DFT-PBEsol gives orthorhombic Fe-Co-Ni compound FeCoNi in #38 a formation energy from the elements of 0.03 eV atom⁻¹.